Simulation summary

Crystal  Symmetry  Case  Method  Remark  E_vac − EF [eV]  measured
Co3Ni  R-3m, #166  (11-20) slab, 3.7 Å film  HSE06  -  4.05  -
Co3PtNi2  P3m1, #156  (11-20) slab, 6.4 Å film  HSE06  doubtful: the run may have ended in a false, metastable or unconverged electronic or spin state  4.31  -
Nb  Cccm  (001) surface, 4.8 Å film  PBEsol  -  4.46  Nb (bcc, Im-3m): work function 4.02 eV (single crystal, (001) face)
Sc3Ru2Al  P4/mmm  (110) surface, 6.9 Å film  r2SCAN  -  4.17  -
VMo11  -  (001) film, about 13 Å thick ({110} on the underlying cubic axes), with W for the outermost Mo  r2SCAN  -  4.93  -
ScIrGa2  -  (110) slab, about 8 Å thick (on the ordered crystal's own axes)  r2SCAN  -  3.53  -
TaNbVW  F-43m  (110) surface, 6.7 Å film  PBEsol  -  4.81  -
HfZr2N  Cmc21  (100) surface, 4.8 Å film  r2SCAN+SOC  -  3.23  -
HfZr4C4N  I4/mmm  (110) surface, 9.3 Å film  r2SCAN  -  3.48  -
CoNi2Al4  R-3m, #166  (0001) slab, 19.4 Å film  HSE06  -  4.34  -
TaSe2  -  Nb substituting for Ta in a sheet, 1 in 12  OFR2  -  5.43  -
ordered In0.25Ga0.75  I4/mmm, #139  (1 0 0) slab, 8.1 Å film  optB88-vdW  -  4.04  -
Sr2InSn  P21/m, #11  (1 0 0) slab, 18.7 Å film  HSE06  -  3.00  -
CaRu4Sn6  I-42m, #121  (0 0 1) slab, 9.8 Å film  r2SCAN+SOC  -  4.69  -
Nb3N  Pnma, #62  (1 0 0) slab, 5.5 Å film  PBEsol  -  3.76  -
Y2ZrP3  I4/mmm, #139  (1 0 0) slab, 7.7 Å film  LDA  -  3.95  -